Q: What does r2SCAN-L give for CrGeF$_6$ [R-3] (remark: doubtful: it includes the strain energy of another functional's geometry)?
A: The formation energy is -2.46 eV/atom.

Q: What does r2SCAN+SOC give for orthorhombic Cu2GeSe3 [Imm2] (remark: doubtful: it includes the strain energy of another functional's geometry)?
A: The formation energy is -0.29 eV/atom.
Measurements on Cu2GeSe3 (Imm2) find a formation enthalpy of -173.9 kJ/mol (298 K, EMF).

Task: estimate the GGA-PBEsol result for NaInCl$_4$ [I-4].
Answer: formation energy -1.34 eV/atom

Q: What does r²SCAN give for Y$_2$RuAl [P4/mmm]?
A: The formation energy is -0.45 eV/atom.

Task: estimate the optB88-vdW result for LaZnGe [Imma] (remark: doubtful: it includes the strain energy of another functional's geometry).
Answer: formation energy -0.58 eV/atom

Task: estimate the r²SCAN result for Ga$_2$BP$_3$ [P3m1].
Answer: formation energy -0.28 eV/atom

Q: What does PET-OMat-S (machine-learned potential) give for Ta$_2$NbSi$_6$ [C222]?
A: The formation energy is -0.49 eV/atom.

Task: estimate the HSE result for Ba$_2$ZnO$_2$Br$_2$ [C2/m].
Answer: formation energy -2.30 eV/atom

Task: estimate the SCAN result for TlAlS2 [C2/c] (remark: doubtful: it includes the strain energy of another functional's geometry).
Answer: formation energy -1.04 eV/atom

Task: estimate the r²SCAN result for SrCa$_2$LiN [P4/mmm].
Answer: formation energy -0.42 eV/atom

Q: What does optB88-vdW give for ScInS3 [P21/m]?
A: The formation energy is -1.44 eV/atom.

Q: What does PET-MAD-S 1.6 (machine-learned potential) give for SrCu [R-3m]?
A: The formation energy is -0.09 eV/atom.

Task: estimate the r²SCAN result for Al3PSb2 [P3m1].
Answer: formation energy -0.35 eV/atom

Task: estimate the PBEsol+D3(BJ) result for SrLu$_2$S$_4$ [Fd-3m] (remark: doubtful: it includes the strain energy of another functional's geometry).
Answer: formation energy -2.11 eV/atom

Q: What does PET-OMAD-S (machine-learned potential) give for BaMgPd2Ag2 [P-3m1]?
A: The formation energy is -0.27 eV/atom.

Q: What does GGA-PBEsol give for VB3 [R-3m]?
A: The formation energy is -0.42 eV/atom.

Task: estimate the mBEEF result for Ge$_2$TeSe$_4$S$_2$ [C2] (remark: doubtful: it includes the strain energy of another functional's geometry).
Answer: formation energy -0.04 eV/atom

Q: What does rev-vdW-DF2 give for W$_3$Ta [Pm-3n] (remark: doubtful: it includes the strain energy of another functional's geometry)?
A: The formation energy is 0.12 eV/atom.

Q: What does GGA-PBEsol give for Ag$_2$B [Immm]?
A: The formation energy is 0.74 eV/atom.

Q: What does optB88-vdW give for ordered ZnS$_{0.25}$Te$_{0.75}$ [P3m1]?
A: The formation energy is -0.55 eV/atom.

Q: What does r2SCAN+D3(BJ) give for AuAlTe$_2$ [I-42d]?
A: The formation energy is -0.31 eV/atom.

Task: estimate the RPA@r2SCAN result for Ni$_3$GaSi$_2$ [P6/mmm].
Answer: formation energy -0.39 eV/atom

Task: estimate the HSE result for Ti2Al [P63/mmc].
Answer: formation energy -0.35 eV/atom

Q: What does r²SCAN give for Rb2LiSbCl6 [No. 225]?
A: The formation energy is -1.74 eV/atom.

Q: What does r2SCAN+SOC give for ZrTi$_2$InC [P4/mmm]?
A: The formation energy is -0.66 eV/atom.

Q: What does HSE give for ZnCd$_2$HgS$_4$ [P-42m]?
A: The formation energy is -0.69 eV/atom.

Task: estimate the PET-MAD-S 1.6+D3(BJ) (machine-learned potential) result for CaZn$_3$Se$_4$ [R3m].
Answer: formation energy -1.08 eV/atom

Q: What does DFT-LDA give for ZnSe [P4$_2$/mnm]?
A: The formation energy is -0.62 eV/atom.
When ZnSe (F-43m) is measured, the formation enthalpy is -163 kJ/mol, or -0.8447 eV/atom (298 K).

Q: What does MS-PBEl give for BaZnGa2Al [I-4m2]?
A: The formation energy is -0.38 eV/atom.

Task: estimate the N12 result for NaCu3O2 [P2].
Answer: formation energy -0.59 eV/atom

Task: estimate the MACE-MPA-0 (machine-learned potential) result for ScPtAs [F-43m].
Answer: formation energy -1.07 eV/atom

Q: What does SCAN+rVV10 give for ordered Ba$_{0.25}$Ca$_{0.75}$O [Cmmm]?
A: The formation energy is -3.11 eV/atom.